First-principles data

## orthorhombic ordered ZnGa0.5Al1.5 (Cmcm)
optB86b-vdW results
magnetization M: 0.00 μB per atom

## orthorhombic RhHoGe2 (Immm)
r²SCAN results
remark: 4f moments left out
magnetization M: 0.00 μB per atom

## trigonal Al2Co4O9 (P-3c1)
r²SCAN results
incompressibility: 269 GPa

## rhombohedral CaGe2As2 (R-3m)
r2SCAN+rVV10 results
shear modulus of elasticity: 45 GPa
elastic modulus: 107 GPa

## rhombohedral Ta3TiCu3O11 (R-3c), temperature: 300
r2SCAN+U results
c-axis lattice thermal conductivity at 300 K from the Boltzmann transport equation with r2SCAN+U: 1.69 W/mK

## tetragonal Al4CuLi (I4/mmm)
r²SCAN results
intrinsic (phonon-limited) resistivity along the easy transport direction at 300 K: 7.22 μΩ-cm
resistivity anisotropy ρ_max/ρ_min: 1.71
electrical resistivity due to phonon scattering at 77 K, calculated with Ziman's formula and the r2SCAN functional: 0.92 μΩ-cm
phonon-limited (1/ρ)(dρ/dT) at T = 300 K from r2SCAN: 0.392 % per K
r2SCAN Drude scattering time τ at 300 K: 11.5 fs
plasma energy ħω_p (r2SCAN): 7.13 eV

## B3O3N (R32)
first-order quasi-harmonic phonons in HSE06 (with r2SCAN's k-mesh correction) results
vibrationally corrected HSE06 volume V at T = 300 K: 10.20 Å³ per atom
fraction of the positive contribution to thermal expansion canceled by modes with negative Grüneisen parameters at 300 K (HSE06): 7 %

## hexagonal hafnium(II) chloride (P6_3/mmc), temperature: 300
HSE06+D3 results
c-axis lattice thermal conductivity at 300 K from the Boltzmann transport equation with HSE06: 2.58 W/mK